With rev-vdW-DF2, we obtain for Mo((CH3)3CN)2(CH3NCH2)(N(CH3)2) adsorbed on Mo(110) precovered with 4.6 CN per nm² (1.75 nm² cell) (remark: the layer rearranges into a higher form than its reference, and a lower one may exist) a nearest-neighbor distance from adsorbate Mo to surface Mo of 2.62 Å, a shortest C-Mo distance (adsorbate C, surface Mo) of 2.40 Å, a shortest N-Mo distance (adsorbate N, surface Mo) of 1.96 Å, a max. Mo-N bond length (adsorbate) of 2.34 Å, a max. C-N bond length (adsorbate) of 1.50 Å and a longest intra-adsorbate C-C bond length of 1.54 Å.
With rev-vdW-DF2, we obtain for MoO(NH2) adsorbed on Mo/N-terminated β-Mo2N(001) a nearest-neighbor distance from adsorbate Mo to surface Mo of 2.61 Å, a shortest N-Mo distance (adsorbate N, surface Mo) of 2.19 Å, a shortest O-Mo distance (adsorbate O, surface Mo) of 2.03 Å, an intra-adsorbate Mo–N bond length of 2.11 Å, an intra-adsorbate N–H bond length of 1.03 Å and an intra-adsorbate Mo–O bond length of 1.83 Å.